Computed values

We ran PBE on CsCl-type ruthenium monosilicide and found that its isotropically averaged Drude plasma energy is 5.735 eV and its direction-averaged ρλ is 16.87 10⁻¹⁶ Ω m².
We ran PBEsol on PbGa2H2 (P-3m1) (remark: doubtful) and found that its isotropically averaged Drude plasma energy is 3.304 eV, its direction-averaged ρλ is 32.69 10⁻¹⁶ Ω m² and its ρλ figure of merit for c-axis transport is 65.53 10⁻¹⁶ Ω m².
When delafossite PtCoO2 is calculated with PBEsol, the isotropically averaged Drude plasma energy is 4.522 eV, the ħω_p,ab is 5.536 eV, the direction-averaged ρλ is 19.92 10⁻¹⁶ Ω m² and the ρλ figure of merit for basal-plane transport is 13.30 10⁻¹⁶ Ω m².
When AuCu3-type LaPd3 is calculated with PBE, the isotropically averaged Drude plasma energy is 4.448 eV and the direction-averaged ρλ is 19.24 10⁻¹⁶ Ω m².
When AgCuIn2 (Pmm2, No. 25) is calculated with PBEsol (remark: doubtful), the isotropically averaged Drude plasma energy is 7.257 eV.
We ran PBEsol on B2 YZn (Pm-3m, No. 221) and found that its isotropically averaged Drude plasma energy is 4.169 eV and its direction-averaged ρλ is 10.02 10⁻¹⁶ Ω m².